DFT results

When BaMgAsH (P4/nmm) is calculated with SevenNet-0 (machine-learned potential), the elastic constant C44 is 22.73 GPa, the Poisson's ratio (Voigt–Reuss–Hill average) is 0.288, the polycrystalline longitudinal elastic wave velocity v_l is 4.030 km s⁻¹, the transverse acoustic velocity v_T in polycrystalline form is 2.199 km s⁻¹ and the θ_D from the mean sound velocity is 254.2 K.

When AgCo3Al4 (P4/mmm) is calculated with PET-OMat-S (machine-learned potential), the elastic constant C44 is 81.14 GPa, the Poisson's ratio (Voigt–Reuss–Hill average) is 0.277, the polycrystalline longitudinal elastic wave velocity v_l is 6.082 km s⁻¹, the transverse acoustic velocity v_T in polycrystalline form is 3.380 km s⁻¹ and the θ_D from the mean sound velocity is 478.6 K.

When intermetallic ScMn2Ga4 (I4/mmm) is calculated with hybrid DFT (HSE06) (remark: doubtful), the elastic constant C44 is 37.77 GPa, the Poisson's ratio (Voigt–Reuss–Hill average) is 0.241, the polycrystalline longitudinal elastic wave velocity v_l is 4.564 km s⁻¹, the transverse acoustic velocity v_T in polycrystalline form is 2.665 km s⁻¹ and the θ_D from the mean sound velocity is 343.6 K.

We ran SevenNet-0 (machine-learned potential) on gillespite-type SrCrSi4O10 and found that its elastic constant C44 is 20.23 GPa, its Poisson's ratio (Voigt–Reuss–Hill average) is 0.325, its polycrystalline longitudinal elastic wave velocity v_l is 6.365 km s⁻¹, its transverse acoustic velocity v_T in polycrystalline form is 3.244 km s⁻¹ and its θ_D from the mean sound velocity is 447.4 K.

When intermetallic MnRuRhGa (R3m) is calculated with SevenNet-l3i5 (machine-learned potential), the elastic constant C44 is 24.05 GPa, the highest Γ-point phonon frequency of the simulation cell is 229.8 cm^-1, the Poisson's ratio (Voigt–Reuss–Hill average) is 0.443, the polycrystalline longitudinal elastic wave velocity v_l is 5.140 km s⁻¹, the transverse acoustic velocity v_T in polycrystalline form is 1.644 km s⁻¹ and the θ_D from the mean sound velocity is 232.5 K.

We ran MACE-MPA-0 (machine-learned potential) on cesium strontium phosphide (CsSrP) (P4/nmm) (lattice fixed to that of CsCaP) and found that its elastic constant C44 is 6.28 GPa, its Poisson's ratio (Voigt–Reuss–Hill average) is 0.360, its polycrystalline longitudinal elastic wave velocity v_l is 3.835 km s⁻¹, its transverse acoustic velocity v_T in polycrystalline form is 1.791 km s⁻¹ and its θ_D from the mean sound velocity is 185.3 K.

When InAl3As2Sb2 (P3m1) is calculated with PET-MAD-S 1.6 (machine-learned potential), the elastic constant C44 is 24.92 GPa, the Poisson's ratio (Voigt–Reuss–Hill average) is 0.282, the empirically predicted hardness H_V is 4.401 GPa, the polycrystalline longitudinal elastic wave velocity v_l is 4.632 km s⁻¹, the transverse acoustic velocity v_T in polycrystalline form is 2.554 km s⁻¹ and the θ_D from the mean sound velocity is 281.2 K.

We ran PET-OMat-S (machine-learned potential) on intermetallic Co2CuAl4 (I4/mmm) and found that its elastic constant C44 is 21.79 GPa, its Poisson's ratio (Voigt–Reuss–Hill average) is 0.355, its polycrystalline longitudinal elastic wave velocity v_l is 5.467 km s⁻¹, its transverse acoustic velocity v_T in polycrystalline form is 2.592 km s⁻¹ and its θ_D from the mean sound velocity is 363.5 K.

We ran MACE-MPA-0 (machine-learned potential) on intermetallic Ni5Ir (P4/mmm) and found that its elastic constant C44 is 147.3 GPa, its Poisson's ratio (Voigt–Reuss–Hill average) is 0.304, its polycrystalline longitudinal elastic wave velocity v_l is 5.729 km s⁻¹, its transverse acoustic velocity v_T in polycrystalline form is 3.038 km s⁻¹ and its θ_D from the mean sound velocity is 446.1 K.

When Ga4As3Sb (P-4m2) (lattice fixed to that of In4As3Sb) is calculated with DFT-PBEsol, the elastic constant C44 is 30.28 GPa, the Poisson's ratio (Voigt–Reuss–Hill average) is 0.059, the polycrystalline longitudinal elastic wave velocity v_l is 3.628 km s⁻¹, the transverse acoustic velocity v_T in polycrystalline form is 2.483 km s⁻¹ and the θ_D from the mean sound velocity is 260.5 K.

When yttrium scandium nitride (YSc4N5) (R-3m) is calculated with MACE-MPA-0 (machine-learned potential), the elastic constant C44 is 147.3 GPa, the Poisson's ratio (Voigt–Reuss–Hill average) is 0.175, the polycrystalline longitudinal elastic wave velocity v_l is 9.091 km s⁻¹, the transverse acoustic velocity v_T in polycrystalline form is 5.703 km s⁻¹ and the θ_D from the mean sound velocity is 812.4 K.

When mercury zinc telluride (Hg3Zn2Te5) (R3m) is calculated with PET-MAD-S 1.6 (machine-learned potential), the elastic constant C44 is 13.80 GPa, the Poisson's ratio (Voigt–Reuss–Hill average) is 0.332, the polycrystalline longitudinal elastic wave velocity v_l is 3.001 km s⁻¹, the transverse acoustic velocity v_T in polycrystalline form is 1.504 km s⁻¹ and the θ_D from the mean sound velocity is 157.1 K.

We ran MACE-MPA-0 (machine-learned potential) on intermetallic NiAu2InBi (P3m1) and found that its elastic constant C44 is 2.59 GPa, its Poisson's ratio (Voigt–Reuss–Hill average) is 0.458, its polycrystalline longitudinal elastic wave velocity v_l is 2.433 km s⁻¹, its transverse acoustic velocity v_T in polycrystalline form is 0.680 km s⁻¹ and its θ_D from the mean sound velocity is 80.79 K.

When YSe (Fm-3m) (on the lattice of YS) is calculated with DFT (r2SCAN), the elastic constant C44 is 18.68 GPa and the Poisson's ratio (Voigt–Reuss–Hill average) is 0.336.

When intermetallic CaCu2Ga (R-3m) (lattice fixed to that of CaCu2Al) is calculated with MACE-MPA-0 (machine-learned potential), the elastic constant C44 is 14.04 GPa, the Poisson's ratio (Voigt–Reuss–Hill average) is 0.264, the polycrystalline longitudinal elastic wave velocity v_l is 4.068 km s⁻¹, the transverse acoustic velocity v_T in polycrystalline form is 2.304 km s⁻¹ and the θ_D from the mean sound velocity is 282.8 K.

When manganese aluminum titanium oxide (MnAl2TiO6) (R3) is calculated with hybrid DFT (HSE06) (remark: not the ground state), the elastic constant C44 is 92.25 GPa, the maximum site-projected spin moment is 4.310 μ_B, the Poisson's ratio (Voigt–Reuss–Hill average) is 0.291, the polycrystalline longitudinal elastic wave velocity v_l is 8.955 km s⁻¹, the transverse acoustic velocity v_T in polycrystalline form is 4.859 km s⁻¹ and the θ_D from the mean sound velocity is 762.6 K.

We ran PET-MAD-S 1.6 (machine-learned potential) on PbSnSTe (P4/mmm) and found that its elastic constant C44 is 11.13 GPa, its Poisson's ratio (Voigt–Reuss–Hill average) is 0.288, its polycrystalline longitudinal elastic wave velocity v_l is 3.372 km s⁻¹, its transverse acoustic velocity v_T in polycrystalline form is 1.840 km s⁻¹ and its θ_D from the mean sound velocity is 196.9 K.

We ran PET-OMAD-S (machine-learned potential) on B4P2BiSb (P3m1) and found that its elastic constant C44 is 67.32 GPa, its Poisson's ratio (Voigt–Reuss–Hill average) is 0.221, its polycrystalline longitudinal elastic wave velocity v_l is 6.217 km s⁻¹, its transverse acoustic velocity v_T in polycrystalline form is 3.720 km s⁻¹ and its θ_D from the mean sound velocity is 496.0 K.

When Ag2CuAsTe4 (I-4) is calculated with PET-MAD-S 1.6 (machine-learned potential), the elastic constant C44 is 17.90 GPa, the Poisson's ratio (Voigt–Reuss–Hill average) is 0.371, the polycrystalline longitudinal elastic wave velocity v_l is 3.212 km s⁻¹, the transverse acoustic velocity v_T in polycrystalline form is 1.456 km s⁻¹ and the θ_D from the mean sound velocity is 157.6 K.

We ran MACE-MPA-0 (machine-learned potential) on yttrium platinum germanide (YPt3Ge) (P4mm) and found that its elastic constant C44 is 36.27 GPa, its Poisson's ratio (Voigt–Reuss–Hill average) is 0.329, its polycrystalline longitudinal elastic wave velocity v_l is 3.630 km s⁻¹, its transverse acoustic velocity v_T in polycrystalline form is 1.834 km s⁻¹ and its θ_D from the mean sound velocity is 230.6 K.

When europium magnesium antimonide (EuMgSb) (I4/mmm) is calculated with MACE-MPA-0 (machine-learned potential), the elastic constant C44 is 17.62 GPa, the Poisson's ratio (Voigt–Reuss–Hill average) is 0.267, the polycrystalline longitudinal elastic wave velocity v_l is 3.564 km s⁻¹, the transverse acoustic velocity v_T in polycrystalline form is 2.009 km s⁻¹ and the θ_D from the mean sound velocity is 216.9 K.

We ran PET-MAD-S 1.6 (machine-learned potential) on intermetallic SrMgAg5 (I-4m2) and found that its elastic constant C44 is 19.28 GPa, its Poisson's ratio (Voigt–Reuss–Hill average) is 0.319, its polycrystalline longitudinal elastic wave velocity v_l is 3.528 km s⁻¹, its transverse acoustic velocity v_T in polycrystalline form is 1.818 km s⁻¹ and its θ_D from the mean sound velocity is 220.6 K.

When cadmium copper oxide (Cd5CuO6) (P31m) is calculated with SevenNet-l3i5 (machine-learned potential), the elastic constant C44 is 17.02 GPa, the Poisson's ratio (Voigt–Reuss–Hill average) is 0.421, the polycrystalline longitudinal elastic wave velocity v_l is 4.369 km s⁻¹, the transverse acoustic velocity v_T in polycrystalline form is 1.616 km s⁻¹ and the θ_D from the mean sound velocity is 215.9 K.

We ran MACE-MPA-0 (machine-learned potential) on CaLa2IrO6 (R-3) and found that its elastic constant C44 is 33.75 GPa, its Poisson's ratio (Voigt–Reuss–Hill average) is 0.336, its polycrystalline longitudinal elastic wave velocity v_l is 4.680 km s⁻¹, its transverse acoustic velocity v_T in polycrystalline form is 2.329 km s⁻¹ and its θ_D from the mean sound velocity is 322.1 K.